DFT results

Task: estimate the DFT-PBEsol result for stannite SnMnCu2S4 (space group I-42m) (-0.75% biaxial strain in the (001) plane).
Answer: volume 19.5 Å³ per atom

Task: estimate the DFT-PBEsol result for Hg2STe (space group P-4m2) (-0.5% biaxial strain in the (001) plane).
Answer: volume 29.7 Å³ per atom

Task: estimate the DFT-PBEsol result for HgZnS2 (space group P3m1) (-2.4% biaxial strain in the (0001) plane).
Answer: volume 21.5 Å³ per atom

Q: What does MACE-MPA-0 (machine-learned potential) give for Ni2Pt3Fe5 (space group P4/mmm) (at 5 GPa)?
A: The volume is 12.9 Å³ per atom.